Crystal; System; expt.; Functional; Remark; Result
ZrH₂ (101)/HfSe₂ (0001) contact; -; -; r2SCAN+rVV10 with HSE06 band edges; this method failed a lab check: a barrier's change between two metals on one substrate; "electron barrier 0.17 eV; hole barrier 0.83 eV"
V₃Pt contact on ZnSe (110); -; -; r2SCAN with HSE06 band edges; this method failed its lab check; "electron barrier 0.98 eV; hole barrier 1.31 eV"
P63mc MoN(10-11) on Pnma BaCu2S2(100); -; -; r2SCAN+rVV10 with HSE06 band edges; this method failed a lab check: a barrier's change between two metals on one substrate; "electron barrier 0.90 eV; hole barrier 1.13 eV"
Ta₅Si₃ contact on Si (001), with interfacial W; -; -; r2SCAN with HSE06 band edges; this method failed its lab check; "electron barrier 0.44 eV; hole barrier 0.68 eV"
Fm-3m ZrN(100) on Pnma YF3(010); -; -; r2SCAN+rVV10 with HSE06 band edges; this method failed a lab check: a barrier's change between two metals on one substrate; "electron barrier 1.88 eV; hole barrier 8.43 eV"
Ba contact on AlN (0001); -; -; r2SCAN with HSE06 band edges; this method failed its lab check; "electron barrier 1.92 eV; hole barrier 3.69 eV"
Y(0001) on NaCl(110) (rock salt structure); -; -; r2SCAN+rVV10 with HSE06 band edges; -; electron barrier 1.24 eV
TaSe₃ (001)/Sr₂TiO₄ (110) contact; -; -; r2SCAN+rVV10 with HSE06 band edges; this method failed a lab check: a barrier's change between two metals on one substrate; "electron barrier 1.70 eV; hole barrier 1.83 eV"
Mo2B on AlN(000-1); -; -; r2SCAN with HSE06 band edges; this method failed its lab check; "electron barrier 2.31 eV; hole barrier 3.30 eV"
NbO (100)/Ba₂PCl (101̄4) contact; -; -; r2SCAN+rVV10 with HSE06 band edges; this method failed a lab check: a barrier's change between two metals on one substrate; "electron barrier 0.09 eV; hole barrier 1.72 eV"
V₂AlC contact on 6H-SiC (0001); -; -; r2SCAN with HSE06 band edges; this method failed its lab check; "electron barrier 0.12 eV; hole barrier 2.79 eV"
Cr contact on InP (110); -; "Cr on InP: Schottky barrier for electrons 0.45 eV (300 K, n-type; average where reported values spread)"; r2SCAN with HSE06 band edges; "this method failed a lab check: a barrier's change between two contacts on one III–V crystal; this method failed a lab check: a barrier's change between two nitrides or other such compounds on Si or Ge"; "electron barrier 0.39 eV; hole barrier 0.95 eV"
ScSb (100)/AlP (110) contact; -; -; r2SCAN+rVV10 with HSE06 band edges; this method failed a lab check: a barrier's change between two metals on one substrate; "electron barrier 0.61 eV; hole barrier 1.65 eV"
Pt3Ga on Si(001); -; -; r2SCAN with HSE06 band edges; this method failed its lab check; "electron barrier 0.56 eV; hole barrier 0.56 eV"
AuAl₂ contact on ZnO (0001); -; -; r2SCAN with HSE06 band edges; this method failed its lab check; "electron barrier -1.01 eV; hole barrier 3.51 eV"
LiZn (110)/CdSnP₂ (110) contact; -; -; r2SCAN+rVV10 with HSE06 band edges; this method failed a lab check: a barrier's change between two metals on one substrate; "electron barrier 0.16 eV; hole barrier 1.04 eV"
La₂Sn₅ contact on InP (001); -; -; r2SCAN with HSE06 band edges; this method failed its lab check; "electron barrier -0.17 eV; hole barrier 1.50 eV"
interface between CuZn (110) and Y₂Si₂O₇ (110); -; -; r2SCAN+rVV10 with HSE06 band edges; -; electron barrier 2.55 eV
Pm-3n Nb3Te(111) on R-3m RbPrSe2(0001); -; -; r2SCAN+rVV10 with HSE06 band edges; "this method failed a lab check: a barrier's change between two metals on one substrate; 4f levels left out"; "electron barrier 2.18 eV; hole barrier 0.34 eV"
VB contact on Ga₂AsSb (001); -; -; r2SCAN with HSE06 band edges; this method failed its lab check; "electron barrier 0.09 eV; hole barrier 0.32 eV"
NbIr₃ (100)/TiO₂ (112) (I4₁/amd) contact; -; -; r2SCAN+rVV10 with HSE06 band edges; this method failed a lab check: a barrier's change between two metals on one substrate; "electron barrier 0.82 eV; hole barrier 2.77 eV"
monoclinic MoO₂ (101̄)/ZnTe (110) contact; -; -; r2SCAN+rVV10 with HSE06 band edges; this method failed a lab check: a barrier's change between two metals on one substrate; "electron barrier 1.63 eV; hole barrier 0.40 eV"
Sn substituting for Ge or Si at the NiSi₀.₅Ge₀.₅(101̄)/Si₀.₅Ge₀.₅(111) interface; impurity sheet density 1.88×10¹⁴ cm⁻²; -; HSE06 hybrid DFT; "an idealized interface; the same calculation in r2SCAN failed its lab check"; "electron barrier 0.44 eV; hole barrier 0.48 eV"
amorphous Dy₂Ti₂O₇/Ge₇Sn stack; -; -; r2SCAN with hybrid band edges; "a learned potential made the glass; this method failed its lab check; 4f levels left out"; "electron barrier 2.353 eV; hole barrier 2.746 eV"
RhGe contact on O-terminated diamond (111); -; -; r2SCAN with HSE06 band edges; this method failed its lab check; "electron barrier 4.09 eV; hole barrier 1.21 eV"
interface between Pd (111) and WO₃ (001); -; -; r2SCAN+rVV10 with HSE06 band edges; -; electron barrier 0.35 eV
NiSb₂ (101)/NaF (100) contact; -; -; r2SCAN+rVV10 with HSE06 band edges; this method failed a lab check: a barrier's change between two metals on one substrate; "electron barrier 4.67 eV; hole barrier 4.17 eV"
I4/mmm HfH2(112) on R-3c Al2O3(0001); -; -; r2SCAN+rVV10 with HSE06 band edges; this method failed a lab check: a barrier's change between two metals on one substrate; "electron barrier 3.37 eV; hole barrier 4.83 eV"
amorphous Al₂Zr₂O₇/GaN stack; -; -; r2SCAN with hybrid band edges; "a learned potential made the glass; this method failed a lab check: barrier for electrons"; electron barrier 1.884 eV
monolayer SnS2 on ZrSiTe; -; -; r2SCAN+rVV10 with HSE06 band edges; this method failed a lab check: a barrier's change between two contacts, against spectra; "electron barrier 0.293 eV; hole barrier 2.17 eV"
VN (100)/NdOBr (001) contact; -; -; r2SCAN+rVV10 with HSE06 band edges; "this method failed a lab check: a barrier's change between two metals on one substrate; 4f levels left out"; "electron barrier 1.29 eV; hole barrier 4.20 eV"
Ti (101̄1)/Ba₃P₄ (110) contact; -; -; r2SCAN+rVV10 with HSE06 band edges; this method failed a lab check: a barrier's change between two metals on one substrate; "electron barrier 0.41 eV; hole barrier 0.66 eV"